Calculated properties

We ran DFT-PBE on Al2Ga2GeO8 (C2/m) and found that its mean electron effective mass is 0.32 electron masses. We ran DFT-PBE on ordered Hf0.25Ti0.75O2 (Cm) and found that its calculated band gap is 2.8 eV. We ran DFT-PBE on GeHf2N4 (Pm) (remark: doubtful) and found that its hole mass (harmonic mean over directions) is 2.149 m_e. We ran DFT-PBE on Si2N2O (Cmc21) (+3% uniaxial strain along [010], other dimensions held) and found that its energy relative to the unstrained cell is 8.313 meV/atom and its uniaxial stress, positive in tension is 7.687 GPa. We ran DFT-PBE on Zn2GeSiN4 (P21) (+3% biaxial strain in the (100) plane) and found that its lattice constant a is 5.306 Å, its lattice constant b is 5.307 Å, its lattice constant c is 6.598 Å, its density is 5.139 g/cm³, its mean distance to the nearest neighbour is 1.876 Å and its shortest distance from Ge to its first shell of neighbours is 1.884 Å. When InBPAs (P3m1) is calculated with DFT (LDA), the volume is 19 Å³ per atom. When ordered Ge2.5Si0.5N4 (F-43m) is calculated with DFT-PBE, the calculated smallest direct gap is 1.917 eV. We ran DFT-PBE on Ga2N3Y (P-3m1) and found that its lowest optical phonon at the zone centre (negative if imaginary) is -161.3 cm⁻¹.